First-principles data

C incorporated on the O sublattice in natrotantite (Na2Ta4O11) (site 18e at 0.75 0 0.25) was studied in r²SCAN with HSE06 band edges, where its ε(+4/+2) − E_v equals 2.68 eV, its E_c − ε(+4/+2) equals 2.34 eV, its ε(+2/+1) − E_v equals 2.88 eV and its E_c − ε(+2/+1) equals 2.14 eV.
Antisite As on the Al sublattice in CuAu-ordered Ga0.5Al0.5As [No. 115] (in the growth that favours it most) was studied in r²SCAN with HSE06 band edges, where its midgap formation energy equals 1.48 eV.